When GaAl3N4 (R3m) is calculated with DFT (PBEsol), the volume is 10.7 Å³ per atom.
When LiVF6 (C2/m) (+2.4% uniaxial strain along [001]) is calculated with DFT (r2SCAN) (remark: without LO-TO splitting), the highest zone-center phonon frequency is 688 cm⁻¹.